Computed values

Within DFT-PBEsol, Ca2ReNi2 (C2/m, no. 12) (lattice parameters set to Ca2MnNi2 values) is found to have a mean distance to the nearest neighbour of 2.617 Å and a mean distance from the Re site to its 4 nearest neighbours of 2.407 Å.

Nb2ZrTiN4 (P3m1) (on the lattice of Hf2ZrTiN4) was studied in DFT-r2SCAN, where its mean distance to the nearest neighbour equals 2.215 Å and its mean distance from the Nb site to its 6 nearest neighbours equals 2.242 Å.

Within DFT-r2SCAN, GeSi5 (Imm2, no. 44) (lattice parameters set to SnSi5 values) is found to have a mean distance to the nearest neighbour of 2.422 Å and a mean distance from the Ge site to its 4 nearest neighbours of 2.463 Å.

Lu4SnN2S (P-6m2, no. 187) (lattice parameters set to Sc4SnN2S values) was studied in DFT-r2SCAN, where its mean distance to the nearest neighbour equals 2.413 Å and its mean distance from the Lu site to its 3 nearest neighbours equals 2.286 Å.

GaAl2As3 (Cmc21) (on the lattice of GaAl2P3) was studied in DFT-r2SCAN, where its mean distance to the nearest neighbour equals 2.367 Å and its mean distance from the As site to its 4 nearest neighbours equals 2.369 Å.

Within DFT-r2SCAN, W2Cu (Fmmm, no. 69) (lattice parameters set to W2Ag values) is found to have a mean distance to the nearest neighbour of 2.717 Å and a mean distance from the Cu site to its 14 nearest neighbours of 2.955 Å.

NiAs-type NbS (P63/mmc) (+2% uniaxial strain along [1-100], other dimensions held) was studied in DFT-r2SCAN, where its mean distance to the nearest neighbour equals 2.537 Å, its shortest distance from S to its first shell of neighbours equals 2.537 Å and its longest distance from S to its first shell of neighbours equals 2.542 Å.

Hf2GeN4 (I-42d, no. 122) (uniaxial ε_[001] = +2.4%, ε⊥ = 0) was studied in DFT-r2SCAN, where its mean distance to the nearest neighbour equals 1.920 Å, its shortest distance from N to its first shell of neighbours equals 1.860 Å and its longest distance from N to its first shell of neighbours equals 2.174 Å.

Within DFT-r2SCAN, NbNiSi (I4/mmm, no. 139) (lattice parameters set to ZrNiSi values) is found to have a mean distance to the nearest neighbour of 2.515 Å and a mean distance from the Nb site to its 9 nearest neighbours of 2.812 Å.

Rb2CdF2Br2 (I4/mmm) (on the lattice of Rb2CdF2Cl2) was studied in DFT-r2SCAN, where its mean distance to the nearest neighbour equals 2.590 Å and its mean distance from the Br site to its first shell of neighbours equals 2.663 Å.

YNiCdSi2 (I-4m2) (on the lattice of YNiZnSi2) was studied in DFT-r2SCAN, where its mean distance to the nearest neighbour equals 2.460 Å and its mean distance from the Cd site to its 4 nearest neighbours equals 2.418 Å.

In3Al3NP5 (P3m1, no. 156) (uniaxial ε_[1-100] = +1.5%, ε⊥ = 0) was studied in DFT-r2SCAN, where its mean distance to the nearest neighbour equals 2.347 Å, its shortest distance from N to its first shell of neighbours equals 2.173 Å and its longest distance from N to its first shell of neighbours equals 2.368 Å.

SrZnAsF (P4/nmm, no. 129) (lattice parameters set to BaZnAsF values) was studied in DFT-PBEsol, where its mean distance to the nearest neighbour equals 2.565 Å and its mean distance from the Sr site to its 4 nearest neighbours equals 2.528 Å.

Within DFT-r2SCAN, Hf2Ru6B (Fm-3m, no. 225) (lattice parameters set to Nb2Ru6B values) is found to have a mean distance to the nearest neighbour of 2.226 Å and a mean distance from the Hf site to its 12 nearest neighbours of 2.795 Å.

Within DFT-PBEsol, PtPdNi4 (F-43m, no. 216) (lattice parameters set to MnPdNi4 values) is found to have a mean distance to the nearest neighbour of 2.448 Å and a mean distance from the Pt site to its 16 nearest neighbours of 2.745 Å.

Within DFT-r2SCAN, Be3ZnS2Se2 (R3m, no. 160) (-4.5% biaxial strain in (0001), no Poisson relaxation) is found to have a mean distance to the nearest neighbour of 2.130 Å, a shortest distance from Be to its first shell of neighbours of 2.064 Å and a longest distance from Be to its first shell of neighbours of 2.180 Å.

Within DFT-r2SCAN, orthorhombic Bi2SiO5 (Cmc2_1, no. 36) (shear strain of +3.6% between the [001] and [010] directions) is found to have a mean distance to the nearest neighbour of 1.892 Å, a shortest distance from Bi to its first shell of neighbours of 2.156 Å and a longest distance from Bi to its first shell of neighbours of 2.628 Å.

Within DFT-r2SCAN, CoZn3 (I4/mmm) (on the lattice of CoPt3) is found to have a mean distance to the nearest neighbour of 2.731 Å and a mean distance from the Zn site to its 12 nearest neighbours of 2.734 Å.

Within DFT-HSE06, ScAl3O6 (P-6m2, no. 187) (lattice parameters set to ScGa3O6 values) is found to have a mean distance to the nearest neighbour of 1.968 Å and a mean distance from the Al site to its first shell of neighbours of 2.029 Å.

Within DFT-PBEsol, Sr3Ga2As4 (C2/m) (on the lattice of Sr3In2As4) is found to have a mean distance to the nearest neighbour of 2.682 Å and a mean distance from the Ga site to its 4 nearest neighbours of 2.574 Å.

Within DFT-r2SCAN, Mg3ZnSe3Te (Pm, no. 6) (lattice parameters set to Cd3ZnSe3Te values) is found to have a mean distance to the nearest neighbour of 2.592 Å and a mean distance from the Mg site to its 4 nearest neighbours of 2.674 Å.

Li2SnO3 (Cmmm, no. 65) (uniaxial ε_[100] = +2.4%, ε⊥ = 0) was studied in DFT-HSE06, where its mean distance to the nearest neighbour equals 2.002 Å, its shortest distance from O to its first shell of neighbours equals 1.957 Å and its longest distance from O to its first shell of neighbours equals 2.140 Å.

SrLa2Te2F4 (I4/mmm, no. 139) (lattice parameters set to SrLa2Se2F4 values) was studied in DFT-r2SCAN, where its mean distance to the nearest neighbour equals 2.630 Å and its mean distance from the Te site to its 13 nearest neighbours equals 3.370 Å.

Within DFT-HSE06, MgSn2S3 (Immm) (on the lattice of MgPb2S3) is found to have a mean distance to the nearest neighbour of 2.740 Å and a mean distance from the Sn site to its 6 nearest neighbours of 2.943 Å.

Within DFT-r2SCAN, Al3B2As5 (R3m, no. 160) (lattice parameters set to Al3B2P5 values) is found to have a mean distance to the nearest neighbour of 2.154 Å and a mean distance from the As site to its first shell of neighbours of 2.208 Å.

Li4HF3 (Pm-3m, no. 221) (shear strain of +1.5% between the [110] and [001] directions) was studied in DFT-r2SCAN, where its mean distance to the nearest neighbour equals 1.999 Å, its shortest distance from Li to its first shell of neighbours equals 1.999 Å and its longest distance from Li to its first shell of neighbours equals 1.999 Å.

Within DFT-r2SCAN, KTlO2 (P-3m1) (on the lattice of KInO2) is found to have a mean distance to the nearest neighbour of 2.380 Å and a mean distance from the Tl site to its 6 nearest neighbours of 2.282 Å.

Within DFT-HSE06, Mg2Pb2SSe3 (P3m1, no. 156) (lattice parameters set to Mg2Hg2SSe3 values) is found to have a mean distance to the nearest neighbour of 2.504 Å and a mean distance from the Pb site to its 4 nearest neighbours of 2.760 Å.

CdI2-type GeI2 (P-3m1) (+1.5% biaxial strain in the (0001) plane, other dimensions held) was studied in r2SCAN+rVV10, where its mean distance to the nearest neighbour equals 3.017 Å, its shortest distance from Ge to its first shell of neighbours equals 3.017 Å and its longest distance from Ge to its first shell of neighbours equals 3.017 Å.

Within DFT-r2SCAN, ScIr2In (Fm-3m, no. 225) (lattice parameters set to ScNi2In values) is found to have a mean distance to the nearest neighbour of 2.694 Å and a mean distance from the Ir site to its 8 nearest neighbours of 2.694 Å.

Ta3Nb4 (I4/mmm, no. 139) (-2.4% biaxial strain in (001), no Poisson relaxation) was studied in DFT-r2SCAN, where its mean distance to the nearest neighbour equals 2.813 Å, its shortest distance from Ta to its first shell of neighbours equals 2.816 Å and its longest distance from Ta to its first shell of neighbours equals 2.822 Å.

InGa2 (R-3m, no. 166) was studied in DFT-r2SCAN (remark: doubtful: two programs disagree under PBEsol), where its mean distance to the nearest neighbour equals 2.730 Å.